Calculated properties

formula & space group & method & result \\
\hline
KCrSe2 & R-3m, no. 166 & r²SCAN & opposite-spin valence band edge below the VBM 0.12 eV; fully spin-polarised energy range at the bottom of the conduction band 0.73 eV \\
YPd8Ag2 & C2/m, no. 12 & r²SCAN & volume-normalized absorption cross section of a small nanosphere in water (400–700 nm) 17 μm²/μm³; volume-normalized absorption cross section of a small nanosphere in water (700–1350 nm) 4.8 μm²/μm³ \\